a-Ta$_2$O$_5$-SiO$_2$-HfO$_2$-TiO$_2$ (26.5 mol% SiO$_2$, 17.6 mol% HfO$_2$ and 8.8 mol% TiO$_2$, balance Ta$_2$O$_5$); r²SCAN with HSE06's shift (remark: a learned potential made the glass); theoretical Tauc gap energy E$_T$ 4.788 eV; n(633 nm) 1.985